Calculated properties

| formula | symmetry | case | method | largest Sn–ligand distance in the first coordination shell [angstrom] | relative change in the (001) interplanar spacing [%] |
|---|---|---|---|---|---|
| Sn4SiGe5 | Imm2 | -1.5% biaxial strain in the (001) plane | DFT-r2SCAN | 2.767 | 1.217 |